With r2SCAN+rVV10, against HSE06's band edges, we obtain for F_i in SnSe5 (C2/m, monoclinic) a donor energy level below the bottom of the conduction band of 0.16 eV, an acceptor transition level relative to the valence band maximum of 0.61 eV and a depth of the deepest CTL from the closest band edge of 0.16 eV.
Calculations on Ag_Sr in K2SrTh2Mo6O24 (P-1, triclinic) with r2SCAN, against HSE06's band edges yield a donor energy level below the bottom of the conduction band of 2.64 eV, an acceptor transition level relative to the valence band maximum of 1.64 eV and a depth of the deepest CTL from the closest band edge of 1.64 eV.
Calculations on Na_i in t-tellurium with a hydrogen-like model (on r2SCAN+rVV10's band mass) (remark: a hydrogen-like estimate) yield a donor energy level below the bottom of the conduction band of 0.00 eV and a depth of the deepest CTL from the closest band edge of 0.00 eV.
Calculations on O_i in periclase (magnesium monoxide) with r2SCAN, against HSE06's band edges yield a donor energy level below the bottom of the conduction band of 5.64 eV and a depth of the deepest CTL from the closest band edge of 1.50 eV.
With r2SCAN, against HSE06's band edges, we obtain for interstitial C in BaSrO2 (R-3m) a donor energy level below the bottom of the conduction band of 1.45 eV, an acceptor transition level relative to the valence band maximum of 3.29 eV and a depth of the deepest CTL from the closest band edge of 1.45 eV.
Calculations on interstitial Li in CdGaSbTe (R3m) with a hydrogen-like model (on r2SCAN+rVV10's band mass) (remark: a hydrogen-like estimate) yield a donor energy level below the bottom of the conduction band of 0.00 eV and a depth of the deepest CTL from the closest band edge of 0.00 eV.
Calculations on S_i in lanthanum gallium garnet (Ia-3d, cubic) with r2SCAN, against HSE06's band edges yield a donor energy level below the bottom of the conduction band of 2.43 eV, an acceptor transition level relative to the valence band maximum of 3.58 eV and a depth of the deepest CTL from the closest band edge of 2.34 eV.
Calculations on interstitial Al in GeSi3 (P-4m2) with a hydrogen-like model (on r2SCAN's band mass) (remark: a hydrogen-like estimate) yield a donor energy level below the bottom of the conduction band of 0.03 eV and a depth of the deepest CTL from the closest band edge of 0.03 eV.
Calculations on H_i in LiBaAs (P-6m2, hexagonal) with r2SCAN, against HSE06's band edges yield a donor energy level below the bottom of the conduction band of 0.98 eV, a depth of the deepest CTL from the closest band edge of 0.25 eV, an acceptor transition level relative to the valence band maximum of 0.25 eV and a formation energy of H_i⁺ at the VBM of 0.42 eV.
Calculations on As_S in CdI2-type silicon(IV) sulfide (P-3m1, trigonal) with r2SCAN+rVV10, against HSE06's band edges yield a donor energy level below the bottom of the conduction band of 0.97 eV, an acceptor transition level relative to the valence band maximum of 1.25 eV and a depth of the deepest CTL from the closest band edge of 0.97 eV.